Crystal; Space group; System; Functional; Weighted surface energy of the Wulff shape [J m⁻²]; Wulff area ratio A_{hkl}/A_total for the dominant form [%]; Degree of flatness of the equilibrium particle shape; Elongation ratio of the Wulff shape; Particle sphericity from the Wulff construction; E_f of a 5 nm nanoparticle [eV/atom]
V4CdC2; P-3m1; face: (1 0 5); DFT-r2SCAN; 1.14; 63; 3.73; 1; 0.66; -0.294
Pb12O17; P2/m; -; DFT-PBEsol; 0.30; 40; 1.21; 2.52; 0.75; -0.963